Simulation summary

formula, space group, system, method, remark, result
BaPtBi3, Pmn21, "(010) surface, 19.6 Å film", r²SCAN+D3(BJ), -, density of states within about 0.2 eV of the Fermi energy 0.409 states/eV per atom
(100) monoclinic In1 Ta4 surface, C2/m, t_film = 20.3 Å, MVS, -, density of states within about 0.2 eV of the Fermi energy 0.952 states/eV per atom
cubic Te (tellurium), Pm-3m, -, GGA-PBEsol, -, density of states within about 0.2 eV of the Fermi energy 0.574 states/eV per atom; mean Fermi velocity ⟨vF⟩ 15.51 10⁵ m/s
PtSeTe, P21/m, "(010) surface, 7.8 Å film", HSE, -, density of states within about 0.2 eV of the Fermi energy 0.406 states/eV per atom
rhombohedral Mo2 Ru5, R-3m, -, r²SCAN, -, density of states within about 0.2 eV of the Fermi energy 1.120 states/eV per atom
tetragonal TaB2 (tantalum diboride), I4_1/amd, "(100)-oriented surface, t_film = 4.8 Å", HISS, -, density of states within about 0.2 eV of the Fermi energy 0.236 states/eV per atom
HfGaAl, P4/nmm, -, DFT-LDA, -, density of states within about 0.2 eV of the Fermi energy 0.372 states/eV per atom; G_VRH 55.42 GPa; E_Hill 145.0 GPa; elastic constant C11 199.8 GPa; elastic constant C12 128.2 GPa; elastic constant C13 56.51 GPa
trigonal Ag2 Br6 Rh1, P-31m, "sheet, 1-layer slab", r²SCAN+rVV10, -, density of states within about 0.2 eV of the Fermi energy 1.198 states/eV per atom
tetragonal Pt1 Rh4 Ti5, P4/mmm, -, HSE, -, density of states within about 0.2 eV of the Fermi energy 0.688 states/eV per atom
(110) cubic Ru1 Ta3 surface, Fm-3m, t_film = 9.0 Å, HSE, -, density of states within about 0.2 eV of the Fermi energy 0.677 states/eV per atom
Ge2Te3, P-31m, "sheet, 2 layers", DFT-LDA, doubtful, density of states within about 0.2 eV of the Fermi energy 0.392 states/eV per atom
Ir3Ni, I4/mmm, "(100) surface, 3.7 Å film", GGA-PBEsol, -, density of states within about 0.2 eV of the Fermi energy 1.942 states/eV per atom
(110) cubic Mn1 Ta1 surface, Pm-3m, t_film = 8.6 Å, HSE, -, density of states within about 0.2 eV of the Fermi energy 0.336 states/eV per atom; spin polarisation in the vicinity of the Fermi level -26.47 %; maximum local spin moment 3.499 μB
(010) orthorhombic Cr1 Nb5 surface, Cmmm, t_film = 6.7 Å, GGA-PBEsol, doubtful, density of states within about 0.2 eV of the Fermi energy 1.249 states/eV per atom
(001) orthorhombic Ag2 In1 surface, Cmcm, t_film = 7.2 Å, HSE, doubtful, density of states within about 0.2 eV of the Fermi energy 0.431 states/eV per atom
F2 Tl1 V1, -, "(11-20) film, roughly 10 angstroms thick, using the ordered phase's crystallographic axes, outermost thallium atoms replaced by aluminum", r²SCAN, doubtful, density of states within about 0.2 eV of the Fermi energy 0.169 states/eV per atom; spin polarisation in the vicinity of the Fermi level 10.18 %
(10-11) rhombohedral C2 Ta3 surface, R-3c, t_film = 9.0 Å, GGA-PBEsol, -, density of states within about 0.2 eV of the Fermi energy 0.544 states/eV per atom
(100) monoclinic Co7 V3 surface, C2/m, t_film = 6.2 Å, EV93, doubtful, density of states within about 0.2 eV of the Fermi energy 0.714 states/eV per atom; spin polarisation in the vicinity of the Fermi level -74.07 %; maximum local spin moment 1.546 μB
(10-10) trigonal Al2 Hf1 Pd3 surface, P-3m1, t_film = 11.5 Å, r²SCAN, -, density of states within about 0.2 eV of the Fermi energy 0.471 states/eV per atom
cubic Eu1 Pd3, Pm-3m, -, PBEsol+SOC, -, density of states within about 0.2 eV of the Fermi energy 2.419 states/eV per atom; maximum local spin moment 6.230 μB; largest single-atom μ_orb (magnitude) 0.938 μB
monoclinic Se10 Ta4 W1, Cm, "sheet, 1-layer slab", rVV10, -, density of states within about 0.2 eV of the Fermi energy 0.554 states/eV per atom
(001) orthorhombic Ga1 Te1 Y2 surface, Cmcm, t_film = 8.2 Å, HISS, -, density of states within about 0.2 eV of the Fermi energy 0.609 states/eV per atom
rhombohedral Ti3 W4, R-3m, -, HSE, -, density of states within about 0.2 eV of the Fermi energy 0.640 states/eV per atom
(11-20) trigonal Nb3 Sn2 V4 surface, P-3m1, t_film = 9.0 Å, r²SCAN+SOC, -, density of states within about 0.2 eV of the Fermi energy 1.028 states/eV per atom